{"formula": "TiC", "sg": "Fm-3m", "case": "dissolved Ir, rich limits set by the pure elements or spontaneous vacancies, ignoring other compounds", "xc": "PBEsol on r2SCAN geometries", "remark": "the same calculation in r2SCAN missed its lab check", "equilibrium Ea for Ti-vacancy-assisted diffusion from the ground-state site, Ti-rich [eV]": 10.83, "activation energy for C-vacancy-mediated diffusion at equilibrium under Ti-rich conditions, referenced to the most stable site [eV]": 4.66, "activation energy for Ti-vacancy-mediated diffusion at equilibrium under C-rich conditions, referenced to the most stable site [eV]": 10.16, "equilibrium Ea for C-vacancy-assisted diffusion from the ground-state site, C-rich [eV]": 6.66}